{"compound": "barium oxide (BaO3)", "space_group": "Aea2", "method": "HSE06 hybrid DFT", "formation energy per atom [eV/atom]": -1.4}
{"compound": "cobalt boride (CoB)", "space_group": "Cmcm", "method": "DFT (PBEsol)", "formation energy per atom [eV/atom]": -0.5}